1. regular Hf-O bonding site near the all-amorphous interface of HfO2 on SiO2, 2.1 Å into the amorphous HfO2 from interface 1, total charge 0, reaction: among the atoms of Hf-O + NH3, a step that breaks Hf-O, Hf-O, Hf-O, Hf-O, Hf-O, Hf-O, Hf-O and N-H and forms Hf-O, Hf-N, Hf-O and O-H: HSE06 (remark: one path at one site in one model; a more direct path may be much lower; an end point may not be fully relaxed; more than one step, with one saddle converged; not checked against measurements) forward barrier 2.54 eV, reverse barrier 0.06 eV